DFT results

Within r²SCAN+rVV10, YS<sub>2</sub>H<sub>2</sub>Cl in P2<sub>1</sub>/m is found to have a mean Bader charge (Y) of 2.08 e, a mean Bader charge (H) of 0.02 e, a mean Bader charge (S) of -0.68 e and a mean Bader charge (Cl) of -0.76 e.
Within r2SCAN, SnZn<sub>2</sub>Sr<sub>2</sub>Si in P-6m2 is found to have a mean Bader charge (Sr) of 1.40 e, a mean Bader charge (Zn) of -0.23 e, a mean Bader charge (Sn) of -1.08 e and a mean Bader charge (Si) of -1.27 e.
Within r²SCAN+rVV10, BaAuVTe3 in P21/m is found to have a mean Bader charge (Ba) of 1.38 e, a mean Bader charge (Au) of -0.28 e, a mean Bader charge (V) of 1.18 e and a mean Bader charge (Te) of -0.76 e.
Within r2SCAN, Au<sub>3</sub>Pd<sub>8</sub> in C2/m is found to have a mean Bader charge (Pd) of 0.05 e and a mean Bader charge (Au) of -0.15 e.
Ir<sub>3</sub>RuCa<sub>2</sub>Si<sub>4</sub> in P-4m2 was studied in r2SCAN, where its mean Bader charge (Ca) equals 1.43 e, its mean Bader charge (Ru) equals -0.91 e, its mean Bader charge (Ir) equals -2.07 e and its mean Bader charge (Si) equals 1.06 e.
Within r²SCAN+rVV10, Sn<sub>3</sub>Sb<sub>4</sub> in P-43m is found to have a mean Bader charge (Sn) of 0.27 e and a mean Bader charge (Sb) of -0.21 e.
NpCaS<sub>3</sub> in Pnma was studied in r2SCAN, where its mean Bader charge (Ca) equals 1.54 e, its mean Bader charge (Np) equals 2.05 e and its mean Bader charge (S) equals -1.20 e.
Ce<sub>2</sub>H<sub>2</sub>I<sub>3</sub>Cl in P3m1 was studied in r²SCAN+rVV10, where its mean Bader charge (Ce) equals 1.83 e, its mean Bader charge (H) equals -0.60 e, its mean Bader charge (I) equals -0.58 e and its mean Bader charge (Cl) equals -0.72 e.
Within r2SCAN, AlIn<sub>2</sub>Pt<sub>2</sub>PdTi<sub>3</sub> in Amm2 is found to have a mean Bader charge (Ti) of 1.40 e, a mean Bader charge (Pd) of -1.74 e, a mean Bader charge (Pt) of -2.06 e, a mean Bader charge (In) of 0.03 e and a mean Bader charge (Al) of 1.61 e.
Within r2SCAN, AgC2N5 in P21/c is found to have a mean Bader charge (Ag) of 0.70 e, a mean Bader charge (C) of 1.07 e and a mean Bader charge (N) of -0.57 e.
ZnAu<sub>6</sub>Ca in P4/mmm was studied in r2SCAN, where its mean Bader charge (Ca) equals 1.49 e, its mean Bader charge (Au) equals -0.36 e and its mean Bader charge (Zn) equals 0.66 e.
Within r²SCAN+rVV10, ThOBr in R-3m is found to have a mean Bader charge (Th) of 2.23 e, a mean Bader charge (O) of -1.44 e and a mean Bader charge (Br) of -0.71 e.
Within r2SCAN, RhRuY<sub>2</sub>Ge<sub>2</sub> in Pmc2<sub>1</sub> is found to have a mean Bader charge (Y) of 1.66 e, a mean Bader charge (Ru) of -1.04 e, a mean Bader charge (Rh) of -1.12 e and a mean Bader charge (Ge) of -0.58 e.
Within r²SCAN+rVV10, TlBaTaS4 in Pnma is found to have a mean Bader charge (Tl) of 0.67 e, a mean Bader charge (Ba) of 1.54 e, a mean Bader charge (Ta) of 2.05 e and a mean Bader charge (S) of -1.07 e.
Sc<sub>4</sub>SiTe in C2/c was studied in r2SCAN, where its mean Bader charge (Sc) equals 0.98 e, its mean Bader charge (Si) equals -2.18 e and its mean Bader charge (Te) equals -1.72 e.
Ni<sub>2</sub>MgP<sub>2</sub> in I4/mmm was studied in r2SCAN, where its mean Bader charge (Mg) equals 1.68 e, its mean Bader charge (Ni) equals -0.08 e and its mean Bader charge (P) equals -0.76 e.
Within r2SCAN, SnZn<sub>3</sub>Pt<sub>4</sub>Sr<sub>2</sub> in P-4m2 is found to have a mean Bader charge (Sr) of 1.44 e, a mean Bader charge (Pt) of -1.14 e, a mean Bader charge (Zn) of 0.35 e and a mean Bader charge (Sn) of 0.60 e.
ordered ScSb<sub>0.75</sub>P<sub>0.25</sub> in Cmmm was studied in r2SCAN, where its mean Bader charge (Sc) equals 1.61 e, its mean Bader charge (Sb) equals -1.54 e and its mean Bader charge (P) equals -1.82 e.
Within r²SCAN+rVV10, C<sub>15</sub>H<sub>9</sub>NO<sub>4</sub>S in P-1 is found to have a mean Bader charge (C) of 0.28 e, a mean Bader charge (H) of 0.20 e, a mean Bader charge (O) of -1.22 e, a mean Bader charge (N) of -1.33 e and a mean Bader charge (S) of 0.18 e.
Within r2SCAN, La2AgIn3 in Pmm2 is found to have a mean Bader charge (La) of 1.36 e, a mean Bader charge (Ag) of -0.76 e and a mean Bader charge (In) of -0.66 e.
Within r2SCAN, Bi3PdO7 in C2221 is found to have a mean Bader charge (Bi) of 2.05 e, a mean Bader charge (Pd) of 1.52 e and a mean Bader charge (O) of -1.10 e.
CaAu6Bi2 in P3m1 was studied in r2SCAN, where its mean Bader charge (Ca) equals 1.48 e, its mean Bader charge (Au) equals -0.36 e and its mean Bader charge (Bi) equals 0.35 e.
PbKHF<sub>6</sub> in P1 was studied in r2SCAN, where its mean Bader charge (K) equals 0.93 e, its mean Bader charge (Pb) equals 2.48 e, its mean Bader charge (H) equals 0.75 e and its mean Bader charge (F) equals -0.69 e.
Within r²SCAN+rVV10, Bi<sub>2</sub>Ba<sub>3</sub>Te<sub>2</sub>S<sub>4</sub> in R-3m is found to have a mean Bader charge (Ba) of 1.45 e, a mean Bader charge (Bi) of 0.96 e, a mean Bader charge (Te) of -0.46 e and a mean Bader charge (S) of -1.34 e.
Within r2SCAN, Tl2ZrSi3O9 in P63/m is found to have a mean Bader charge (Tl) of 0.83 e, a mean Bader charge (Zr) of 2.79 e, a mean Bader charge (Si) of 3.33 e and a mean Bader charge (O) of -1.60 e.
Within r²SCAN+rVV10, UO<sub>2</sub>F<sub>2</sub> in R-3m is found to have a mean Bader charge (U) of 3.19 e, a mean Bader charge (O) of -0.85 e and a mean Bader charge (F) of -0.74 e.
Au<sub>2</sub>PdMn<sub>2</sub> in C2/m was studied in r2SCAN, where its mean Bader charge (Mn) equals 0.91 e, its mean Bader charge (Pd) equals -0.44 e and its mean Bader charge (Au) equals -0.70 e.
Within r2SCAN, Ga<sub>16</sub>Co<sub>3</sub>Zr<sub>4</sub> in P4/mmm is found to have a mean Bader charge (Zr) of 1.39 e, a mean Bader charge (Co) of -0.55 e and a mean Bader charge (Ga) of -0.24 e.
Na2SrTa2O7 in I4/mmm was studied in r2SCAN, where its mean Bader charge (Na) equals 0.90 e, its mean Bader charge (Sr) equals 1.64 e, its mean Bader charge (Ta) equals 3.00 e and its mean Bader charge (O) equals -1.35 e.
Within r2SCAN, PtLaSi in P2<sub>1</sub>3 is found to have a mean Bader charge (La) of 1.57 e, a mean Bader charge (Pt) of -2.11 e and a mean Bader charge (Si) of 0.54 e.
Ni<sub>4</sub>Ti<sub>5</sub>P<sub>4</sub> in I4/m was studied in r2SCAN, where its mean Bader charge (Ti) equals 1.27 e, its mean Bader charge (Ni) equals -0.14 e and its mean Bader charge (P) equals -1.45 e.
Na2Sn(OH)6 in R-3 was studied in r²SCAN+rVV10, where its mean Bader charge (Na) equals 0.88 e, its mean Bader charge (Sn) equals 2.58 e, its mean Bader charge (O) equals -1.30 e and its mean Bader charge (H) equals 0.57 e.